Calculated properties

r2SCAN on HSE06 geometries predicts that a pair made of boron substituting for silicon and oxygen substituting for nitrogen in beta-silicon nitride (charge -1, spin 1/2, on the N site with 3 Si at a mean 1.74 Å, about C1 symmetry, nucleus: N with 3 Si at 1.71 to 1.74 Å, 2.86 Å from the atom with the most spin) (remark: this charge is never the stable one) has a ¹⁴N quadrupole coupling constant e²qQ/h of -2.09 MHz and a ∫(ρ↑ − ρ↓) dV over the atom's Voronoi cell of 0.038 electrons.